First-principles data

Task: estimate the GGA-PBEsol result for Hg4Te3Se (P-43m).
Answer: enthalpy of formation -0.2 eV atom⁻¹

Q: What does optB88-vdW give for ZnSe (Fm-3m)?
A: The mean density of states in a window of roughly ±0.2 eV centred on E_F is 0.339 states/eV per atom, the mean magnitude of the group velocity on the Fermi surface is 4.208 10⁵ m/s and the energy difference ΔE with respect to the wurtzite phase is 206.8 meV per atom.

Q: What does r²SCAN give for Sn2SiC (Cm)?
A: The mean density of states in a window of roughly ±0.4 eV centred on E_F is 0.124 states/eV per atom and the ω_max(Γ) of the simulation cell is 544.5 cm^-1.

Q: What does HSE give for SiGe7 (P-4m2) (-3% uniaxial deformation along [110], cell otherwise fixed)?
A: The calculated min. direct gap is 1.005 eV, the strain energy is 8.687 meV per atom and the applied uniaxial stress (σ > 0 for tension) is -4.166 GPa.

Q: What does GGA-PBEsol give for InGa2NAs2 (Cm)?
A: The V/N is 20 Å³ per atom.

Q: What does GGA-PBEsol give for In2AlBAs4 (Amm2) (+0.75% isotropic strain within the (001) plane) (remark: without LO-TO splitting)?
A: The maximum zone-center phonon frequency (no LO-TO splitting) is 524 cm^-1.

Task: estimate the LDA result for Pb4S2SeTe (I-4m2) (remark: without LO-TO splitting).
Answer: maximum zone-center phonon frequency (no LO-TO splitting) 191 cm^-1

Q: What does GGA-PBEsol give for NaS3 (Imm2)?
A: The lowest zone-centre optic mode frequency (negative when imaginary) is 95.16 cm^-1.

Task: estimate the MACE-MPA-0 (machine-learned potential) result for AgGaSeTe (Cc).
Answer: enthalpy of formation -0.4 eV atom⁻¹

Q: What does HSE give for MgK2ZnH2F4 (I4/mmm)?
A: The calculated E_g is 6.4 eV.

Task: estimate the BLYP result for LaIn2HgSi (I4mm) (remark: doubtful: it relaxed to a cell whose proportions differ from the given one's by over 8%).
Answer: mean density of states in a window of roughly ±0.2 eV centred on E_F 0.513 states/eV per atom

Q: What does GGA-PBEsol give for Fr6H2BrCl3 (Cm) (+1.5% isotropic strain within the (100) plane) (remark: without LO-TO splitting)?
A: The maximum zone-center phonon frequency (no LO-TO splitting) is 527 cm^-1.